Calculated properties

Measurements on CdSe (P63mc) find a band gap of 1.75 eV (298 K). CdSe (Cmc2$_{1}$, #36) was studied in GGA-PBE, where its calculated energy band gap equals 0.65 eV.